DFT results

[HSE06 with spin–orbit coupling] MgInAlS₄ (space group I4̄, no. 82), electrons in the conduction band: Seebeck coefficient S at T = 300 K and doping concentration 1e+18 cm⁻³ = -341 uV/K, Seebeck coefficient S at T = 300 K and doping concentration 1e+19 cm⁻³ = -158 uV/K, Seebeck coefficient S at T = 300 K and doping concentration 1e+20 cm⁻³ = -44 uV/K
[HSE06 with spin–orbit coupling] CdCN₃H₆Br₃ (space group C2/c, no. 15), electrons in the conduction band: Seebeck coefficient S at T = 300 K and doping concentration 1e+18 cm⁻³ = -394 uV/K, Seebeck coefficient S at T = 300 K and doping concentration 1e+19 cm⁻³ = -204 uV/K, Seebeck coefficient S at T = 300 K and doping concentration 1e+20 cm⁻³ = -64 uV/K
[r²SCAN with spin–orbit coupling] NbO(AsO₄) (space group P4/n, no. 85), p-type carriers: Seebeck coefficient S at T = 300 K and doping concentration 1e+18 cm⁻³ = 765 uV/K, Seebeck coefficient S at T = 300 K and doping concentration 1e+19 cm⁻³ = 566 uV/K, Seebeck coefficient S at T = 300 K and doping concentration 1e+20 cm⁻³ = 369 uV/K, Seebeck coefficient S at T = 300 K and doping concentration 1e+21 cm⁻³ = 176 uV/K
[r²SCAN with spin–orbit coupling] Mo2Se3S (space group P-6m2), holes (remark: The undoped crystal's own electrons and holes change the coefficient by 10 μV/K or more up to 10¹⁹ per cm³ at 600 K and up to 10¹⁹ at 900 K, and the second set's often at heavier doping and lower temperature too. Those values, of which some even have their sign reversed, hang on the gap, and on giving electrons and holes the same relaxation time. r2SCAN usually makes a gap too narrow): Seebeck coefficient S at T = 300 K and doping concentration 1e+18 cm⁻³ = 477 uV/K, Seebeck coefficient S at T = 300 K and doping concentration 1e+19 cm⁻³ = 282 uV/K, Seebeck coefficient S at T = 300 K and doping concentration 1e+20 cm⁻³ = 123 uV/K, Seebeck coefficient S at T = 300 K and doping concentration 1e+21 cm⁻³ = 48 uV/K
[HSE06 with spin–orbit coupling] Ag3PO4 (space group P-43n), electrons: Seebeck coefficient S at T = 300 K and doping concentration 1e+18 cm⁻³ = -382 uV/K, Seebeck coefficient S at T = 300 K and doping concentration 1e+19 cm⁻³ = -193 uV/K, Seebeck coefficient S at T = 300 K and doping concentration 1e+20 cm⁻³ = -59 uV/K
[HSE06 with spin–orbit coupling] AgIn₂AsS₂ (space group I4̄m2, no. 119), electrons in the conduction band: Seebeck coefficient S at T = 300 K and doping concentration 1e+18 cm⁻³ = -208 uV/K, Seebeck coefficient S at T = 300 K and doping concentration 1e+19 cm⁻³ = -71 uV/K, Seebeck coefficient S at T = 300 K and doping concentration 1e+20 cm⁻³ = -22 uV/K
[r²SCAN with spin–orbit coupling] Pb₂As₃O₆Br (space group P2₁/m, no. 11), electrons in the conduction band: Seebeck coefficient S at T = 300 K and doping concentration 1e+18 cm⁻³ = -583 uV/K, Seebeck coefficient S at T = 300 K and doping concentration 1e+19 cm⁻³ = -386 uV/K, Seebeck coefficient S at T = 300 K and doping concentration 1e+20 cm⁻³ = -198 uV/K, Seebeck coefficient S at T = 300 K and doping concentration 1e+21 cm⁻³ = -65 uV/K
[r²SCAN with spin–orbit coupling] BaGaTaO₅ (space group C2/c, no. 15), electrons in the conduction band: Seebeck coefficient S at T = 300 K and doping concentration 1e+18 cm⁻³ = -470 uV/K, Seebeck coefficient S at T = 300 K and doping concentration 1e+19 cm⁻³ = -276 uV/K, Seebeck coefficient S at T = 300 K and doping concentration 1e+20 cm⁻³ = -116 uV/K, Seebeck coefficient S at T = 300 K and doping concentration 1e+21 cm⁻³ = -59 uV/K
[HSE06 with spin–orbit coupling] rock-salt NaH, p-type carriers: Seebeck coefficient S at T = 300 K and doping concentration 1e+18 cm⁻³ = 734 uV/K, Seebeck coefficient S at T = 300 K and doping concentration 1e+19 cm⁻³ = 536 uV/K, Seebeck coefficient S at T = 300 K and doping concentration 1e+20 cm⁻³ = 340 uV/K, Seebeck coefficient S at T = 300 K and doping concentration 1e+21 cm⁻³ = 165 uV/K
[r²SCAN with spin–orbit coupling] Zn4OF6 (space group P42/nmc), holes: Seebeck coefficient S at T = 300 K and doping concentration 1e+18 cm⁻³ = 761 uV/K, Seebeck coefficient S at T = 300 K and doping concentration 1e+19 cm⁻³ = 563 uV/K, Seebeck coefficient S at T = 300 K and doping concentration 1e+20 cm⁻³ = 366 uV/K, Seebeck coefficient S at T = 300 K and doping concentration 1e+21 cm⁻³ = 184 uV/K
[HSE06 with spin–orbit coupling] IOF₃ (space group P2₁2₁2₁, no. 19), p-type carriers: Seebeck coefficient S at T = 300 K and doping concentration 1e+18 cm⁻³ = 550 uV/K, Seebeck coefficient S at T = 300 K and doping concentration 1e+19 cm⁻³ = 353 uV/K, Seebeck coefficient S at T = 300 K and doping concentration 1e+20 cm⁻³ = 167 uV/K, Seebeck coefficient S at T = 300 K and doping concentration 1e+21 cm⁻³ = 50 uV/K
[HSE06 with spin–orbit coupling] α-BiTaO₄, electrons in the conduction band: Seebeck coefficient S at T = 300 K and doping concentration 1e+18 cm⁻³ = -582 uV/K, Seebeck coefficient S at T = 300 K and doping concentration 1e+19 cm⁻³ = -384 uV/K, Seebeck coefficient S at T = 300 K and doping concentration 1e+20 cm⁻³ = -198 uV/K, Seebeck coefficient S at T = 300 K and doping concentration 1e+21 cm⁻³ = -70 uV/K
[r²SCAN with spin–orbit coupling] NbSbO4 (space group Pna21), electrons: Seebeck coefficient S at T = 300 K and doping concentration 1e+18 cm⁻³ = -732 uV/K, Seebeck coefficient S at T = 300 K and doping concentration 1e+19 cm⁻³ = -534 uV/K, Seebeck coefficient S at T = 300 K and doping concentration 1e+20 cm⁻³ = -338 uV/K, Seebeck coefficient S at T = 300 K and doping concentration 1e+21 cm⁻³ = -151 uV/K
[r²SCAN with spin–orbit coupling] C₆H₆CdN₄O₄ (space group P1̄, no. 2), electrons in the conduction band (remark: The electrons are so heavy that they may hop rather than move in bands, which the calculation assumes): Seebeck coefficient S at T = 300 K and doping concentration 1e+18 cm⁻³ = -692 uV/K, Seebeck coefficient S at T = 300 K and doping concentration 1e+19 cm⁻³ = -494 uV/K, Seebeck coefficient S at T = 300 K and doping concentration 1e+20 cm⁻³ = -296 uV/K, Seebeck coefficient S at T = 300 K and doping concentration 1e+21 cm⁻³ = -94 uV/K
[r²SCAN with spin–orbit coupling] PtOF₂ (space group Pca2₁, no. 29), p-type carriers (remark: The undoped crystal's own electrons and holes change the coefficient by 10 μV/K or more up to 10¹⁸ per cm³ at 600 K and up to 10²⁰ at 900 K, and the second set's often at heavier doping and lower temperature too. Those values, of which some even have their sign reversed, hang on the gap, and on giving electrons and holes the same relaxation time. r2SCAN usually makes a gap too narrow. HSE06 gives these bands a gap of 2.24 eV; The holes are so heavy that they may hop rather than move in bands, which the calculation assumes): Seebeck coefficient S at T = 300 K and doping concentration 1e+18 cm⁻³ = 709 uV/K, Seebeck coefficient S at T = 300 K and doping concentration 1e+19 cm⁻³ = 511 uV/K, Seebeck coefficient S at T = 300 K and doping concentration 1e+20 cm⁻³ = 314 uV/K, Seebeck coefficient S at T = 300 K and doping concentration 1e+21 cm⁻³ = 128 uV/K
[HSE06 with spin–orbit coupling] sulvanite Cu₃NbSe₄ (space group P4̄3m, no. 215), electrons in the conduction band: Seebeck coefficient S at T = 300 K and doping concentration 1e+18 cm⁻³ = -603 uV/K, Seebeck coefficient S at T = 300 K and doping concentration 1e+19 cm⁻³ = -406 uV/K, Seebeck coefficient S at T = 300 K and doping concentration 1e+20 cm⁻³ = -214 uV/K, Seebeck coefficient S at T = 300 K and doping concentration 1e+21 cm⁻³ = -71 uV/K
[HSE06 with spin–orbit coupling] YScO₂S (space group P4mm, no. 99), electrons in the conduction band: Seebeck coefficient S at T = 300 K and doping concentration 1e+18 cm⁻³ = -530 uV/K, Seebeck coefficient S at T = 300 K and doping concentration 1e+19 cm⁻³ = -333 uV/K, Seebeck coefficient S at T = 300 K and doping concentration 1e+20 cm⁻³ = -152 uV/K, Seebeck coefficient S at T = 300 K and doping concentration 1e+21 cm⁻³ = -48 uV/K
[r²SCAN with spin–orbit coupling] La₂O(CN₂)₂ (space group C2/c, no. 15), p-type carriers: Seebeck coefficient S at T = 300 K and doping concentration 1e+18 cm⁻³ = 689 uV/K, Seebeck coefficient S at T = 300 K and doping concentration 1e+19 cm⁻³ = 492 uV/K, Seebeck coefficient S at T = 300 K and doping concentration 1e+20 cm⁻³ = 297 uV/K, Seebeck coefficient S at T = 300 K and doping concentration 1e+21 cm⁻³ = 125 uV/K
[r²SCAN with spin–orbit coupling] CuInZrS₃ (space group Cmcm, no. 63), p-type carriers (remark: The undoped crystal's own electrons and holes change the coefficient by 10 μV/K or more up to 10¹⁸ per cm³ at 600 K and up to 10¹⁹ at 900 K, and the second set's often at heavier doping and lower temperature too. Those values hang on the gap, and on giving electrons and holes the same relaxation time. r2SCAN usually makes a gap too narrow. HSE06 gives these bands a gap of 1.14 eV): Seebeck coefficient S at T = 300 K and doping concentration 1e+18 cm⁻³ = 486 uV/K, Seebeck coefficient S at T = 300 K and doping concentration 1e+19 cm⁻³ = 294 uV/K, Seebeck coefficient S at T = 300 K and doping concentration 1e+20 cm⁻³ = 125 uV/K, Seebeck coefficient S at T = 300 K and doping concentration 1e+21 cm⁻³ = 39 uV/K
[r²SCAN with spin–orbit coupling] Ca₂(SO₃)(SO₄) (space group P1̄, no. 2), p-type carriers (remark: The holes are so heavy that they may hop rather than move in bands, which the calculation assumes): Seebeck coefficient S at T = 300 K and doping concentration 1e+18 cm⁻³ = 694 uV/K, Seebeck coefficient S at T = 300 K and doping concentration 1e+19 cm⁻³ = 495 uV/K, Seebeck coefficient S at T = 300 K and doping concentration 1e+20 cm⁻³ = 298 uV/K, Seebeck coefficient S at T = 300 K and doping concentration 1e+21 cm⁻³ = 107 uV/K
[HSE06 with spin–orbit coupling] ordered ZnGe₀.₅Si₀.₅As₂ (space group I4̄2m, no. 121), p-type carriers: Seebeck coefficient S at T = 300 K and doping concentration 1e+18 cm⁻³ = 362 uV/K, Seebeck coefficient S at T = 300 K and doping concentration 1e+19 cm⁻³ = 207 uV/K, Seebeck coefficient S at T = 300 K and doping concentration 1e+20 cm⁻³ = 103 uV/K, Seebeck coefficient S at T = 300 K and doping concentration 1e+21 cm⁻³ = 36 uV/K
[r²SCAN with spin–orbit coupling] MgNb2O4 (space group Pbcm), holes: Seebeck coefficient S at T = 300 K and doping concentration 1e+18 cm⁻³ = 453 uV/K, Seebeck coefficient S at T = 300 K and doping concentration 1e+19 cm⁻³ = 260 uV/K, Seebeck coefficient S at T = 300 K and doping concentration 1e+20 cm⁻³ = 99 uV/K, Seebeck coefficient S at T = 300 K and doping concentration 1e+21 cm⁻³ = 26 uV/K
[r²SCAN with spin–orbit coupling] Ba3Ga4O9 (space group P-1), electrons: Seebeck coefficient S at T = 300 K and doping concentration 1e+18 cm⁻³ = -372 uV/K, Seebeck coefficient S at T = 300 K and doping concentration 1e+19 cm⁻³ = -184 uV/K, Seebeck coefficient S at T = 300 K and doping concentration 1e+20 cm⁻³ = -55 uV/K
[r²SCAN with spin–orbit coupling] SrLa₂Se₄ (space group I4̄2d, no. 122), electrons in the conduction band: Seebeck coefficient S at T = 300 K and doping concentration 1e+18 cm⁻³ = -476 uV/K, Seebeck coefficient S at T = 300 K and doping concentration 1e+19 cm⁻³ = -287 uV/K, Seebeck coefficient S at T = 300 K and doping concentration 1e+20 cm⁻³ = -151 uV/K, Seebeck coefficient S at T = 300 K and doping concentration 1e+21 cm⁻³ = -98 uV/K
[HSE06 with spin–orbit coupling] Ca₂NI (space group P6₃/mmc, no. 194), electrons in the conduction band: Seebeck coefficient S at T = 300 K and doping concentration 1e+18 cm⁻³ = -555 uV/K, Seebeck coefficient S at T = 300 K and doping concentration 1e+19 cm⁻³ = -358 uV/K, Seebeck coefficient S at T = 300 K and doping concentration 1e+20 cm⁻³ = -175 uV/K, Seebeck coefficient S at T = 300 K and doping concentration 1e+21 cm⁻³ = -50 uV/K
[HSE06 with spin–orbit coupling] TeOF₂ (space group P2₁, no. 4), p-type carriers: Seebeck coefficient S at T = 300 K and doping concentration 1e+18 cm⁻³ = 631 uV/K, Seebeck coefficient S at T = 300 K and doping concentration 1e+19 cm⁻³ = 433 uV/K, Seebeck coefficient S at T = 300 K and doping concentration 1e+20 cm⁻³ = 239 uV/K, Seebeck coefficient S at T = 300 K and doping concentration 1e+21 cm⁻³ = 79 uV/K
[HSE06 with spin–orbit coupling] cubic double perovskite Ba₂YNbO₆, electrons in the conduction band: Seebeck coefficient S at T = 300 K and doping concentration 1e+18 cm⁻³ = -656 uV/K, Seebeck coefficient S at T = 300 K and doping concentration 1e+19 cm⁻³ = -458 uV/K, Seebeck coefficient S at T = 300 K and doping concentration 1e+20 cm⁻³ = -265 uV/K, Seebeck coefficient S at T = 300 K and doping concentration 1e+21 cm⁻³ = -89 uV/K
[HSE06 with spin–orbit coupling] ordered CuIn₀.₅Al₀.₅S₂ (space group I4̄2m, no. 121), p-type carriers: Seebeck coefficient S at T = 300 K and doping concentration 1e+18 cm⁻³ = 570 uV/K, Seebeck coefficient S at T = 300 K and doping concentration 1e+19 cm⁻³ = 374 uV/K, Seebeck coefficient S at T = 300 K and doping concentration 1e+20 cm⁻³ = 195 uV/K, Seebeck coefficient S at T = 300 K and doping concentration 1e+21 cm⁻³ = 79 uV/K
[HSE06 with spin–orbit coupling] BaTi₄O₉ (space group Pmmn, no. 59), electrons in the conduction band: Seebeck coefficient S at T = 300 K and doping concentration 1e+18 cm⁻³ = -609 uV/K, Seebeck coefficient S at T = 300 K and doping concentration 1e+19 cm⁻³ = -411 uV/K, Seebeck coefficient S at T = 300 K and doping concentration 1e+20 cm⁻³ = -221 uV/K, Seebeck coefficient S at T = 300 K and doping concentration 1e+21 cm⁻³ = -75 uV/K
[hybrid DFT (HSE06)] Cs2NaSmCl6 (space group Fm-3m), electrons: Seebeck coefficient S at T = 300 K and doping concentration 1e+18 cm⁻³ = -654 uV/K, Seebeck coefficient S at T = 300 K and doping concentration 1e+19 cm⁻³ = -456 uV/K, Seebeck coefficient S at T = 300 K and doping concentration 1e+20 cm⁻³ = -263 uV/K, Seebeck coefficient S at T = 300 K and doping concentration 1e+21 cm⁻³ = -102 uV/K
[HSE06 with spin–orbit coupling] ScGe₂TaO₈ (space group I4̄m2, no. 119), electrons in the conduction band: Seebeck coefficient S at T = 300 K and doping concentration 1e+18 cm⁻³ = -628 uV/K, Seebeck coefficient S at T = 300 K and doping concentration 1e+19 cm⁻³ = -430 uV/K, Seebeck coefficient S at T = 300 K and doping concentration 1e+20 cm⁻³ = -239 uV/K, Seebeck coefficient S at T = 300 K and doping concentration 1e+21 cm⁻³ = -92 uV/K
[HSE06 with spin–orbit coupling] Cs₂Hg₃S₄ (space group Ibam, no. 72), p-type carriers (remark: The holes are so heavy that they may hop rather than move in bands, which the calculation assumes): Seebeck coefficient S at T = 300 K and doping concentration 1e+18 cm⁻³ = 718 uV/K, Seebeck coefficient S at T = 300 K and doping concentration 1e+19 cm⁻³ = 520 uV/K, Seebeck coefficient S at T = 300 K and doping concentration 1e+20 cm⁻³ = 325 uV/K, Seebeck coefficient S at T = 300 K and doping concentration 1e+21 cm⁻³ = 154 uV/K